First-principles data

TaMo<sub>4</sub>S<sub>10</sub> (space group Cm), free-standing 2D crystal, 1L
functional: rVV10
formation energy: -0.91 eV/atom

ordered Cd<sub>0.6</sub>Zn<sub>0.4</sub>S<sub>0.6</sub>Se<sub>0.4</sub> (100) surface (space group Imm2), 8.1 Å thick layer
functional: LDA
electron affinity: 4.36 eV

Rb<sub>2</sub>NbO<sub>3</sub>F (100) surface (space group I4mm), 10.0 Å thick layer
functional: HSE06
computed smallest direct gap: 2.691 eV

InAl2GaP2Sb2 (space group P1)
functional: r2SCAN
longitudinal speed of sound in a polycrystal: 5.154 km/s
transverse speed of sound in a polycrystal: 2.943 km/s
elastic Debye temperature: 330.0 K

Ti<sub>8</sub>C<sub>4</sub>N<sub>3</sub>O (space group R-3m)
functional: HSE06
density of states within about 0.4 eV of the Fermi level: 0.256 states/eV per atom

Ta3Nb5P8 (space group Cm), Bi substituting for P (site 4 of 8), 1 in 16
functional: r2SCAN+SOC
remark: doubtful: it includes the strain energy of another functional's geometry
substitution energy: 4.19 eV

NaLiTe (space group Pnma)
functional: r2SCAN
computed band gap: 3.13 eV

δ-Pd<sub>2</sub>Al<sub>3</sub>, Si at the Pd position, 1 of 18 replaced
functional: r2SCAN
lattice constant a: 4.232 Å
lattice constant c: 5.140 Å
mean distance from the doped site to its 11 nearest neighbours: 2.724 Å
change in volume per atom: 0.265 %

Ti2WAl (space group P4/mmm), neutral Al vacancy, 32-atom cell, from the pure elements
functional: r2SCAN
formation energy: 3.21 eV

ordered Sr<sub>0.2</sub>Ca<sub>0.8</sub>O (010) surface (space group C2/m), 3.4 Å thick layer
functional: rigid-ion Morse (force field)
surface energy: 1.28 J/m2

Cu3In (space group I4/mmm), (100) surface, 7.6 Å film
functional: HSE06
remark: doubtful
work function: 4.37 eV

γ2-Mn5Al8 (space group R3m), Nb substituting for Mn (next to 7 Al and 5 Mn), 1 in 10
functional: HSE06
remark: doubtful: it includes the strain energy of another functional's geometry
substitution energy: -1.07 eV